formula, symmetry, functional, result
AgPO₃, P2₁/c, DFT-r2SCAN, elastic constant C46 3.4 GPa
RbK3Mg2Ge2, Pm, DFT-r2SCAN, formation energy -0.15 eV atom⁻¹
Ni₂ZrY, Amm2, DFT-r2SCAN, R at λ = 450 nm 54 %; R at λ = 550 nm 55 %; R at λ = 633 nm 55 %; R at λ = 650 nm 56 %
Y₆SrTe₈, Fm-3m, r²SCAN+rVV10, G 33.4 GPa; Young's modulus (Y) 83.9 GPa; Poisson ratio (ν) 0.25; ρ 5.86 g/cc; bulk modulus under hydrostatic loading 57.1 GPa; universal elastic anisotropy (AU) 1.6
Bi₃Zr₄, I-43d, DFT-r2SCAN, absolute value of eQV_zz/h at the bismuth nucleus 84.8 MHz; highest pure quadrupole resonance frequency of bismuth 14.1 MHz
AuPd₅Y₆, Immm, DFT-r2SCAN, elastic constant C11 140 GPa; elastic constant C12 72.9 GPa; elastic constant C13 77.2 GPa; elastic constant C22 144 GPa; elastic constant C23 72.6 GPa; elastic constant C33 140 GPa
C₁₃H₂₀BrNO₂, P-1, r²SCAN+rVV10, minimum hydrogen–oxygen bond distance d_min 0.98 Å; minimum carbon–hydrogen bond distance d_min 1.08 Å; minimum carbon–oxygen bond distance d_min 1.22 Å; dNN(C–C) 1.39 Å; minimum carbon–nitrogen bond distance d_min 1.50 Å; minimum hydrogen–bromine bond distance d_min 2.29 Å
SrPb2Se3, Immm, r²SCAN+rVV10, electron effective mass along b 0.12 m_e; electron effective mass along the a axis 0.57 m_e; electron effective mass me* along the c direction 0.60 m_e